r²SCAN + T-matrix and Boltzmann transport predicts that an As substitutional on Mg in MgO (RTA solution at 300 K, charge-neutral centers with 1 unpaired electron, N_def = 1×10^20 cm^-3) (remark: this method missed its lab check; leaves out scattering by the defect's spin or reorientation) has a phonon frequency at 50% thermal conductivity accumulation of 6.3 THz and a cutoff phonon mean free path for 50% accumulation of κ_lat of 19 nm.

ωB97M-V//ωB97X-D3(BJ) gives the gas-phase proton-transfer reaction Al(CH3)2Cl + HBr → Al(CH3)2Br + HCl an Eckart tunneling correction factor for the highest transition state at 100 °C of 1, an Eckart tunneling correction factor for the highest transition state at 200 °C of 1, an Eckart tunneling correction factor for the highest transition state at 300 °C of 1 and an Eckart tunneling correction factor for the highest transition state at 400 °C of 1.

LAK on r²SCAN geometries gives a Ga atom (bonded to 4 O; 3.96 Å from the defect) at an O vacancy (charge 0; the missing O was bonded to 1 Ga and 2 Zn; nearest metals Ga at 1.5 Å, Zn at 1.5 Å, Zn at 2.1 Å, Ga at 3.2 Å and Zn at 3.4 Å) in gallium zinc oxide (amorphous, 1 Ga per 2 Zn) (remark: such values missed their lab check; a learned potential made the glass) a nuclear quadrupole coupling constant C_Q of ⁷¹Ga of -11.3 MHz.

rev-vdW-DF2 predicts that the band of the rock of CH3 bonded to O (2 modes per cell) at the reacting site before the step OMe* → H2C=O* + H* (earlier: OMe is adsorbed alone) on adsorbate-free Ru(0001) (1.0 nm² surface cell) (remark: such values missed their lab check in r2SCAN+rVV10) has a harmonic band position averaged over modes with intensities as weights of 1118 cm-1.